DFT results

rev-vdW-DF2 gives the band of the bend of OH bonded to Al (mixed with the Al-O stretch of OH bonded to Al; torsion of OH2 bonded to Al; the lower in wavenumber of 2 such; 7 modes per cell) on AlN(0001) with a full mixed monolayer on the first-layer Al atoms (75% OH, 25% H2O) (1.0 nm² per periodic cell) (remark: the slab has an unscreened polarization field) an ω_harm (intensity-weighted mean) of 791 1/cm.
ωB97M-V//ωB97X-D3(BJ) predicts that the gas-phase dissociative ionization e⁻ + Co(SiCl3)(CO) → Co(CO) + SiCl3⁺ + 2 e⁻ (remark: not checked against measurements; spin-contaminated) has a reaction threshold energy from thermochemistry at 0 K of 10.87 eV.